| Compound | Space group | Case | Theory | Result |
|---|---|---|---|---|
| LaYCu₂ intermetallic | Amm2, orthorhombic | lattice parameters set to LaYPd₂ values | r2SCAN | mean distance to the nearest neighbour 2.834 Å; mean distance from the Cu site to its 9 nearest neighbours 2.990 Å |
| Sc2TiN3 | Immm | on the lattice of Sc2ZrN3 | r2SCAN | mean distance to the nearest neighbour 2.233 Å; mean distance from the Ti site to its 6 nearest neighbours 2.224 Å |
| Y₂NiAg intermetallic | Amm2, orthorhombic | +2.25% [001]/[100] shear strain | r2SCAN | mean distance to the nearest neighbour 2.853 Å; shortest distance from Y to its first shell of neighbours 2.931 Å; longest distance from Y to its first shell of neighbours 3.051 Å |
| SrRuSi₃ (strontium ruthenium silicide) | I4mm, tetragonal | lattice parameters set to SrRuGe₃ values | r2SCAN | mean distance to the nearest neighbour 2.603 Å; mean distance from the Si site to its first shell of neighbours 2.593 Å |
| Ag₂CuAsTe₄ | I-4, tetragonal | (110) in-plane biaxial strain of +2%, no out-of-plane cell relaxation | r2SCAN | mean distance to the nearest neighbour 2.647 Å; shortest distance from As to its first shell of neighbours 2.682 Å; longest distance from As to its first shell of neighbours 2.691 Å |
| PdB₂O₄ | C2/c, monoclinic | lattice parameters set to ZnB₂O₄ values | r2SCAN | mean distance to the nearest neighbour 1.519 Å; mean distance from the Pd site to its 4 nearest neighbours 2.102 Å |
| AgAuS (silver gold sulfide) | P2₁/m, monoclinic | (100) in-plane biaxial strain of +2%, no out-of-plane cell relaxation | r2SCAN+D3(BJ) | mean distance to the nearest neighbour 2.403 Å; shortest distance from Ag to its first shell of neighbours 2.516 Å; longest distance from Ag to its first shell of neighbours 2.516 Å |
| In₆Al₂O (indium aluminum oxide) | Fm-3m, cubic | lattice parameters set to Sc₆Al₂O values | r2SCAN | mean distance to the nearest neighbour 2.445 Å; mean distance from the In site to its first shell of neighbours 2.251 Å |